Calculations on an In atom (bonded to 6 O at 2.11 to 2.32 Å) in low-density amorphous InGaZnO4 (5.53 g/cm³) (defect-free, quenched sample 1) with r2SCAN meta-GGA (remark: such values missed their lab check, which had only other elements; a learned potential made the glass) yield a quadrupole coupling C_Q of ¹¹⁵In of -158 MHz and a field-gradient asymmetry η of 0.35.

With LAK on r2SCAN geometries, we obtain for an In atom (bonded to 5 O at 2.03 to 2.24 Å) in In-Ga-O in the amorphous phase (In:Ga at. ratio 3:1) (defect-free, quenched sample 2) (remark: such values missed their lab check, which had only other elements; a learned potential made the glass) a quadrupole coupling C_Q of ¹¹⁵In of 447 MHz.

With r2SCAN with semicore states, we obtain for an In atom (bonded to 5 O at 2.10 to 2.19 Å) in amorphous InGaZnO_x (In/Ga/Zn molar ratio 10/1/1) (defect-free, quenched sample 3) (remark: such values missed their lab check, which had only other elements; a learned potential made the glass) a quadrupole coupling C_Q of ¹¹⁵In of 104 MHz.

Calculations on an In atom (bonded to 5 O; 3.58 Å from the defect) at an O vacancy (charge +2; the missing O was bonded to 2 In and 2 Zn; nearest metals Zn at 1.9 Å, In at 2.2 Å, In at 2.3 Å, Zn at 2.5 Å and In at 3.6 Å) in amorphous InGaZnO_x (In/Ga/Zn molar ratio 3/1/2) with LAK on r2SCAN geometries (remark: such values missed their lab check, which had only other elements; a learned potential made the glass) yield a quadrupole coupling C_Q of ¹¹⁵In of 259 MHz.

With r2SCAN meta-GGA, we obtain for an In atom (bonded to 6 O; 2.86 Å from the defect) at interstitial H (charge -1; as a hydroxyl; nearest metals In at 2.6 Å, In at 2.7 Å, In at 2.7 Å, In at 2.8 Å and In at 2.9 Å) in amorphous In2O3 (remark: such values missed their lab check, which had only other elements; a learned potential made the glass; it may ionize in a larger cell; metals trap two of the electrons, and in HSE06 such forms are almost never as stable as charge +1) a quadrupole coupling C_Q of ¹¹⁵In of 280 MHz and a field-gradient asymmetry η of 0.17.